First-principles data

Task: estimate the HSE12s result for a substitutional chromium impurity at the ruthenium site (Cr(Ru)) in RuIr3 (P6_3/mmc, hexagonal) (on 1 of 6 sublattice sites).
Answer: density of states within about 0.4 eV of the Fermi level 0.878 states/eV per atom

Task: estimate the PET-OMAD-S (machine-learned potential) result for a neutral Te vacancy (next to 3 Mg and 1 Zn) in MgBeZn2Te4 (P3m1) (32-atom cell, from the pure elements).
Answer: formation energy 2.8 eV

Q: What does LDA give for Ir substituting for Co in CoPtNi2Al4 (P4mm) (1 in 4)?
A: The density of states within about 0.4 eV of the Fermi level is 0.427 states/eV per atom, the net spin moment of the cell is 0.001 μB and the largest spin moment on one atom is 0.001 μB.

Q: What does HSE06 give for the (100) surface of Cs2ReFBr5 (I4mm) (11.2 Å film) (remark: not the ground state)?
A: The calculated band gap is 2.6 eV.

Task: estimate the SOGGA result for a thin (11-20)-oriented layer of BaSrCuGe (film thickness ~9 Å, plane indexed on the ordered lattice, La replacing the outermost Ba atoms).
Answer: net magnetic moment 0.1 μB/atom

Q: What does r2SCAN+SOC give for Sc4SiTe3 (P2/c, monoclinic)?
A: The density of states within about 0.4 eV of the Fermi level is 0.450 states/eV per atom.

Q: What does MS0 give for the Al2Si2O7(010) surface (P2_1/c, monoclinic) (4.7-Å-thick slab) (remark: doubtful: it includes the strain energy of another functional's geometry)?
A: The surface energy is 0.9 J/m2.

Task: estimate the LDA result for a substitutional copper impurity at the cadmium site (Cu(Cd)) in chalcopyrite CdSnAs2 (on 1 of 8 sublattice sites).
Answer: calculated gap between filled and empty levels 0.000 eV

Q: What does r²SCAN give for Mg substituting for Pt in A15 Nb3Pt (Pm-3n) (1 in 8)?
A: The density of states within about 0.4 eV of the Fermi level is 0.965 states/eV per atom.

Q: What does HSE06 give for Rb3KNa2Li2Te4 (Fmm2, orthorhombic)?
A: The energy of mixing from K2NaLiTe2 and Rb2NaLiTe2 in the P-4m2 structure is 1.835 meV/atom.

Q: What does r²SCAN give for a neutral iron-on-gallium antisite defect (Fe(Ga)) in Cr2FeGaN (P4/mmm, tetragonal) (30-atom supercell, referenced to the pure elements) (remark: doubtful: the cell may not be fully relaxed)?
A: The formation energy is 0.3 eV.

Task: estimate the HSE06 result for Zn2Hg2SeTe3 (Cm, monoclinic).
Answer: calculated band gap 0.4 eV

Q: What does PBEsol give for Ba7LaBi2Se4 (P1, triclinic) (far configuration)?
A: The density of states within about 0.4 eV of the Fermi level is 0.745 states/eV per atom and the interaction energy of the pair (negative for attraction) is -0.086 eV.

Task: estimate the HSEsol result for the Rh2Si(001) surface (Pnma, orthorhombic) (11.1-Å-thick slab).
Answer: calculated band gap 0.0 eV

Q: What does HSE06 give for the GaAl3As2Sb2(11-20) surface (P3m1, trigonal) (8.3-Å-thick slab)?
A: The ionization energy is 5.5 eV.

Task: estimate the r2SCAN+D3(BJ)-ATM result for the CuCdAlS3(010) surface (Cm, monoclinic) (5.7-Å-thick slab).
Answer: ionization energy 5.3 eV